[r2SCAN+rVV10] amorphous Al2O3, reaction Al-O + CH3OH → Al-OCH3 + H-O of one molecule with one Al-O bond, at one 2.08 Å bond picked for a low transition state, with the attacked Al bonded to 5 O, and the leaving O to 3 Al at angles of 88° and 125° to the bond, before the molecule comes (remark: a learned potential made the glass): Bader charge on Al at the site of attack = 2.51 e, Bader charge on the leaving O atom = -1.67 e